Crystal, Space group, System, Method, Average DOS within approximately ±0.4 eV of the Fermi level [states/eV per atom]
Al₂PtSrSi, Fmm2, -, LDA, 0.352
FeCo2S4, I41/amd, -, rMS-RPBEl, 0.735
ordered Sn₀.₂₅Ge₀.₇₅, I-42d, -, r²SCAN+SOC, 0.031
Al₃Cu₂NiZr₃, P31m, "Zn on the Cu site (Zn_Cu), 1 out of 6", HSE06, 0.325